Simulation summary

bare W(110) vs. AlN(0001) with every outermost Al atom capped, NH₂:NH₃ = 3:1, initial uptake of tetrakis(dimethylamido)hafnium after the inhibitor 3-hexyne (100 Pa; a layer with a one-molecule gap in each cell wherever it stays), precursor pressure of 10 Pa / transition-state theory on rev-vdW-DF2//r2SCAN+rVV10 (no better than guessing on published processes) (remark: this method missed its lab check on sticking probabilities; first steps on ideal surfaces, not a film's selectivity; this approach missed its lab check on selectivity; uptake on W(110) is rough) / log10 of the uptake rate on W(110) over that on AlN (150 °C): 1.0 / log10 of the uptake rate on W(110) over that on AlN (250 °C): 0.3 / log10 of the uptake rate on W(110) over that on AlN (350 °C): -0.1